Simulation summary

Formula  Symmetry  Functional  Lattice constant a [Å]  Density [g/cm³]  Mean distance to the nearest neighbour [Å]  Shortest distance from Ni to its first shell of neighbours [Å]  Longest distance from Ni to its first shell of neighbours [Å]
Ni2CuSn  No. 216  r2SCAN  5.933  9.531  2.569  2.569  2.569